Simulation summary

Crystal	Space group	Case	Method	Seebeck coefficient (1e+18 cm⁻³ doping, 600 K) [μV K⁻¹]	Seebeck coefficient (1e+19 cm⁻³ doping, 600 K) [μV K⁻¹]	Seebeck coefficient (1e+20 cm⁻³ doping, 600 K) [μV K⁻¹]	Seebeck coefficient (1e+21 cm⁻³ doping, 600 K) [μV K⁻¹]
Ca4P2Se	Fd-3m	holes	r2SCAN+SOC	855	657	458	257